Calculations on Mn2AlZn in P4/mmm with OFR2 yield a density of states within about 0.4 eV of the Fermi energy of 0.562 states/eV per atom, a spin polarization P close to the Fermi level of -35.82 % and a highest spin magnetic moment among all atomic sites of 2.435 Bohr magnetons.
Calculations on the point defect Mn_Ge in Ni2Ge in P63/mmc (Mn doping level: 25%) with HSE06 hybrid DFT (remark: doubtful: the cells may be in different spin or electronic states, so their differences needn't come from the stated change) yield a density of states within about 0.4 eV of the Fermi energy of 0.368 states/eV per atom, a spin polarization P close to the Fermi level of -28.96 % and a net spin magnetic moment per cell of 8.153 Bohr magnetons.
Calculations on the point defect Ge_Bi (next to 8 Bi and 4 Sr) in SrCaBi6 in P4/mmm (1 out of 24) with TASK (remark: doubtful) yield a density of states within about 0.4 eV of the Fermi energy of 0.452 states/eV per atom.
Calculations on SrAu2AlSn in P4/nmm with r2SCAN meta-GGA (remark: doubtful) yield a density of states within about 0.4 eV of the Fermi energy of 0.379 states/eV per atom.